{"compound": "CuInSSe", "space_group": "P3m1", "system": "(11-20) face, slab thickness = 6.0 Å", "method": "PET-MAD-S 1.6 (machine-learned potential)", "E_surf [J/m^2]": 0.36}